Simulation summary

Within r2SCAN meta-GGA, the (110) surface of MnNiSn [F-43m] is found to have a surface energy σ of 1.31 J m-2.